First-principles data

Q: What does DFT (PBE) give for EuPt4B [P6/mmm]?
A: The max. atomic moment is 6.62 μB, the magnetic polarization J is 0.77 T, the absolute DOS spin polarization at E_F is 68 % and the ferromagnetic stabilization energy relative to the lowest competing magnetic order is 2 meV per magnetic atom.

Q: What does r2SCAN+U give for Ba2BiCoO6 [I4/mmm, no. 139]?
A: The max. atomic moment is 2.86 μB, the magnetic polarization J is 0.00 T and the ferromagnetic stabilization energy relative to the lowest competing magnetic order is -120 meV per magnetic atom.

Q: What does DFT (PBE) give for Rb4EuSi2Te6 [C2]?
A: The max. atomic moment is 6.88 μB, the magnetic polarization J is 0.15 T and the ferromagnetic stabilization energy relative to the lowest competing magnetic order is 0.0 meV per magnetic atom.

Q: What does DFT (r2SCAN) give for Li3BiCuO5 [P-1, no. 2]?
A: The max. atomic moment is 0.66 μB, the magnetic polarization J is 0.00 T and the ferromagnetic stabilization energy relative to the lowest competing magnetic order is -3 meV per magnetic atom.

Task: estimate the r2SCAN+rVV10 result for V2O3(OH) [Pm, no. 6].
Answer: max. atomic moment 1.24 μB, magnetic polarization J 0.57 T, absolute DOS spin polarization at E_F 100 % and ferromagnetic stabilization energy relative to the lowest competing magnetic order 63 meV per magnetic atom

Q: What does r2SCAN+U give for FrRbV2F6 [Fm-3m]?
A: The max. atomic moment is 2.32 μB, the magnetic polarization J is 0.00 T and the ferromagnetic stabilization energy relative to the lowest competing magnetic order is -26 meV per magnetic atom.

Task: estimate the r2SCAN+U+rVV10 result for Mn2Ge3O8 [P4332, no. 212].
Answer: max. atomic moment 4.04 μB, magnetic polarization J 0.00 T and ferromagnetic stabilization energy relative to the lowest competing magnetic order -29 meV per magnetic atom

Q: What does DFT (r2SCAN) give for AlMoO3 [R-3, no. 148]?
A: The max. atomic moment is 0.97 μB, the magnetic polarization J is 0.00 T and the ferromagnetic stabilization energy relative to the lowest competing magnetic order is -61 meV per magnetic atom.